[PBEsol] SnGeSi14 [Cm, No. 8]: energy of mixing from GeSi7 and SnSi7 in the C2/m structure = 2.381 meV/atom